We ran r2SCAN on an O atom (neighbours In at 2.10 Å (which has 5 O), In at 2.12 Å (5 O), In at 2.13 Å (5 O); 2.85 Å from the defect) at an O vacancy (charge +2; the missing O was bonded to 1 In, 1 Ga and 1 Zn; nearest metals Zn at 2.3 Å, In at 2.6 Å, Ga at 2.7 Å, Zn at 3.2 Å and In at 3.4 Å) in non-crystalline InGaZnO<sub>4</sub> (remark: such values missed their lab check; a learned potential made the glass) and found that its ¹⁷O C_Q is 5.86 MHz and its quadrupole asymmetry parameter η is 0.56.